Within r²SCAN, the V-Ru compound V$_5$Ru (space group Cmmm) is found to have a lowest optical phonon frequency at Γ (imaginary shown as negative) of 211.9 cm⁻¹.

Within r²SCAN, MgIn3 (space group Fmmm) is found to have a cell length a of 6.486 angstrom, a cell parameter along the b axis of 6.379 angstrom, a cell parameter along the c axis of 9.407 angstrom, a ρ of 6.293 g cm⁻³, a mean NN distance of 3.189 angstrom and a mean In–neighbor distance (12 nearest neighbors) of 3.253 angstrom.

η-AuSn4 (space group Ccce) (-1.6% uniaxial strain along [001]) was studied in MS0, where its average DOS within approximately ±0.2 eV of the Fermi level equals 0.430 states/eV per atom.

Within r²SCAN, SrZrO3 (space group Pnma) (+2% biaxial strain in the (001) plane) is found to have a lowest optical phonon frequency at Γ (imaginary shown as negative) of 91.94 cm⁻¹, an average high-frequency dielectric constant of 4.249 and a directionally averaged long-wavelength refractive index of 2.061.

Within r²SCAN, Ni2CuAl3 (space group P-3m1) is found to have an atomic volume of 12.1 Å3/atom.

Within SevenNet-l3i5+D3(BJ) (machine-learned potential), MgHg$_3$SSe$_2$Te (space group Cm) (-2.4% isotropic strain within the (100) plane) is found to have an atomic volume of 28.3 Å3/atom.

In$_2$GaAlSb$_3$As (space group P1) was studied in r²SCAN, where its electron band mass equals 0.04 m_0.

CdHgZnSe$_3$ (cadmium mercury zinc selenide) (space group Pmm2) was studied in Stillinger-Weber (force field), where its G$_{Hill}$ equals 25.33 GPa, its VRH-averaged elastic modulus E equals 66.11 GPa, its ν$_{VRH}$ equals 0.305, its longitudinal sound velocity v$_l$ (polycrystalline) equals 3.718 km s⁻¹, its polycrystalline shear wave velocity equals 1.970 km s⁻¹ and its Debye temperature from elastic constants equals 221.0 K.

Within PBEsol, MgScGaS4 (space group Imma) is found to have a lowest optical phonon frequency at Γ (imaginary shown as negative) of 92.56 cm⁻¹, a lattice thermal conductivity at 300 K, averaged over x, y and z of 9.141 W m-1 K-1 and an average κ$_L$ at 300 K (isotopically pure) of 9.208 W m-1 K-1.

Sr2CaMgO4 (space group I-4m2) was studied in LDA, where its electron band mass equals 0.33 m_0.

Within HSE06, the Sc-Zr-Pd compound Sc$_2$ZrPd$_3$ (space group P4/mmm) (remark: doubtful: it includes the strain energy of another functional's geometry) is found to have an enthalpy of formation of -0.92 eV atom⁻¹.

La$_2$BCl (space group R$\bar{3}$m) was studied in HSE03+SOC, where its average DOS within approximately ±0.2 eV of the Fermi level equals 0.696 states/eV per atom and its average Fermi velocity equals 1.488 10⁵ m/s.